Calculated properties

r²SCAN+rVV10 predicts that CuLaSe2 [P2/m] (at 300 K) has a frequency below which heat is carried in 100 nm grains (50%) of 38 cm-1 and a frequency below which heat is carried in 100 nm grains (90%) of 84 cm-1.